{"formula": "TaNbO5", "sg": "Pmc21", "xc": "GGA-PBE", "remark": "doubtful", "mean electron mass [electron masses]": 0.64}
{"formula": "Ga4Al4P7As", "sg": "P3m1", "xc": "PBE+D3", "mean electron mass [electron masses]": 0.32}
{"formula": "Pb2ZnO3", "sg": "Immm, orthorhombic", "xc": "GGA-PBE", "mean electron mass [electron masses]": 0.23}
{"formula": "ZrSnS3Se", "sg": "P3m1", "case": "+1.5% biaxial strain in the (0001) plane", "xc": "r2SCAN+D3(BJ)", "mean electron mass [electron masses]": 0.63}
{"formula": "GaAl6N7", "sg": "R3m, rhombohedral", "case": "under biaxial strain of +3% in the (0001) plane", "xc": "DFT-LDA", "mean electron mass [electron masses]": 0.38}
{"formula": "K2TaBiO6", "sg": "Fm-3m, cubic", "xc": "GGA-PBEsol", "mean electron mass [electron masses]": 0.26}
{"formula": "ordered PbZr0.5Ti0.5O3", "sg": "P4mm, tetragonal", "xc": "GLLB-SC", "remark": "doubtful", "mean electron mass [electron masses]": 1.09}
{"formula": "ordered In0.75Ga0.25Te0.5Se0.5", "sg": "P3m1, trigonal", "xc": "PBE+D3(BJ)", "remark": "doubtful: the gap is so narrow that the bands may be inverted", "mean electron mass [electron masses]": 0.05}
{"formula": "ZnPb3O4", "sg": "P4mm", "case": "+1% uniaxial strain along [100]", "xc": "PBE+D3", "remark": "doubtful", "mean electron mass [electron masses]": 0.46}
{"formula": "ordered CsI0.5Br0.5", "sg": "P4/mmm, tetragonal", "xc": "revPBE", "mean electron mass [electron masses]": 0.32}
{"formula": "Ge2SiN4", "sg": "Imma, orthorhombic", "case": "under biaxial strain of -1% in the (001) plane", "xc": "GGA-PBE", "mean electron mass [electron masses]": 0.40}
{"formula": "MgGeO3", "sg": "P4mm", "case": "at 1.5 GPa", "xc": "PBE+D3(BJ)", "mean electron mass [electron masses]": 0.24}
{"formula": "Ga5AlP5As", "sg": "Cm", "xc": "PBE+D3(BJ)", "remark": "doubtful", "mean electron mass [electron masses]": 0.25}
{"formula": "ScZnAlO4", "sg": "R3m, rhombohedral", "case": "+1.5% (0001) biaxial strain, out-of-plane dimension fixed", "xc": "DFT-LDA", "mean electron mass [electron masses]": 0.41}
{"formula": "ordered LiTa0.5Nb0.5O3", "sg": "R3, rhombohedral", "case": "P = 5 GPa", "xc": "rev-vdW-DF2", "remark": "doubtful", "mean electron mass [electron masses]": 3.62}
{"formula": "ordered Mg0.25Zn0.75O", "sg": "P3m1, trigonal", "case": "under biaxial strain of -1% in the (0001) plane", "xc": "r2SCAN meta-GGA", "mean electron mass [electron masses]": 0.25}
{"formula": "SnSi5C6", "sg": "C2, monoclinic", "case": "under biaxial strain of +1.6% in the (100) plane", "xc": "GFN1-xTB (tight binding)", "remark": "doubtful", "mean electron mass [electron masses]": 0.44}
{"formula": "BaPb3Al2Ta2O12", "sg": "I4mm, tetragonal", "xc": "PW91", "remark": "doubtful", "mean electron mass [electron masses]": 0.42}
{"formula": "ordered In0.5Ga0.5S", "sg": "P-6m2, hexagonal", "xc": "r2SCAN+D3(BJ)-ATM", "mean electron mass [electron masses]": 0.20}
{"formula": "CSiO4", "sg": "Cmmm, orthorhombic", "xc": "GGA-PBE", "remark": "doubtful", "mean electron mass [electron masses]": 0.49}
{"formula": "ordered W0.5Mo0.5S2", "sg": "R3m, rhombohedral", "case": "under biaxial strain of +0.75% in the (0001) plane", "xc": "r2SCAN meta-GGA", "mean electron mass [electron masses]": 0.65}
{"formula": "ordered Hf0.75Zr0.25O2", "sg": "Pmm2, orthorhombic", "case": "under biaxial strain of +2.4% in the (100) plane", "xc": "GGA-PBE", "remark": "doubtful", "mean electron mass [electron masses]": 1.34}
{"formula": "CaMnO2", "sg": "C2/m, monoclinic", "xc": "GGA-PBE", "mean electron mass [electron masses]": 0.92}
{"formula": "SrAl2TiO6", "sg": "R32, rhombohedral", "case": "P = 6 GPa", "xc": "r2SCAN meta-GGA", "remark": "doubtful", "mean electron mass [electron masses]": 2.00}